First-principles data

Within r2SCAN+rVV10, an N atom (in a molecule with no bond to the surface; bonded to 2 C and Si) of intact adsorbed SiH(NMe2)3 on a-SiO₂ (4.1 OH/nm²) (surface coverage 0.69 nm⁻²) (remark: one small patch, and a learned potential made the glass; the surface is metastable, as it has a lower form) is found to have a minimum N–C bond length of 1.45 angstrom, a longest N–C bond of 1.46 angstrom, an interatomic distance between bonded N and Si atoms of 1.69 angstrom and a z − z(top heavy atom of the adsorbate-free surface) of 0.4 angstrom.

An N atom (bonded to 2 C and Sn, and to Ga of the surface) of intact adsorbed Sn(NMe2)4 on bare amorphous InGaZnO4 (coverage 0.86 per nm²) was studied in r2SCAN+rVV10 (remark: one small patch, and a learned potential made the glass), where its minimum N–C bond length equals 1.47 angstrom, its longest N–C bond equals 1.48 angstrom, its interatomic distance between bonded N and Sn atoms equals 2.25 angstrom, its r(N_ads–Ga_surf) equals 2.05 angstrom and its z − z(top heavy atom of the adsorbate-free surface) equals 0.0 angstrom.

Within r2SCAN+rVV10, an N atom (in C6H18N3Sn; bonded to 2 C and Sn; one of 3 alike) of the adsorbed product of the step Si-H* + Sn(NMe2)4 → Si-Sn(NMe2)3* + HNMe2 on H-covered Si(100)-p(2×1) with all dimers doubly occupied (one H per dimer Si) (surface coverage 0.85 nm⁻²) (remark: the product may have lower forms) is found to have a minimum N–C bond length of 1.44 angstrom, a longest N–C bond of 1.45 angstrom, an interatomic distance between bonded N and Sn atoms of 2.05 angstrom and a z − z(top heavy atom of the adsorbate-free surface) of 3.1 angstrom.